Simulation summary

According to r²SCAN, a Ga atom (bonded to 4 O; 3.83 Å from the defect) at an O vacancy holding one H (charge -1; as H on metal; the missing O was bonded to 2 In and 1 Ga; nearest metals Ga at 1.8 Å, In at 2.2 Å, Zn at 2.7 Å, Ga at 3.0 Å and In at 3.2 Å) in amorphous InGaZnO4 of low density (4.75 g/cm³) (remark: not checked against measurements; a learned potential made the glass; it may ionize in a larger cell; metals trap two of the electrons, and in HSE06 such forms are almost never as stable as charge +1; without the cell's charged background, about 0.2 eV higher per unit of positive charge; with the core hole its sign may differ) has an initial-state Ga 1s binding-energy shift (relative to its element's mean in the defect-free film) of -0.40 eV and an initial-state Ga 1s binding-energy shift (relative to the same atom without the defect) of 0.13 eV.
According to r²SCAN, a Ga atom (bonded to 4 O; to 5 O without the defect; 2.78 Å from the defect) at interstitial H (charge -1; as a hydroxyl; nearest metals Ga at 2.6 Å, Ga at 2.6 Å, Ga at 2.8 Å, Ga at 2.9 Å and Ga at 3.1 Å) in Ga2O3 (amorphous) (remark: not checked against measurements; a learned potential made the glass; metals trap two of the electrons, and in HSE06 such forms are almost never as stable as charge +1; includes a lasting rearrangement of the glass; without the cell's charged background, about 0.2 eV higher per unit of positive charge; with the core hole its sign may differ) has an initial-state Ga 1s binding-energy shift (relative to its element's mean in the defect-free film) of -0.38 eV and an initial-state Ga 1s binding-energy shift (relative to the same atom without the defect) of 0.09 eV.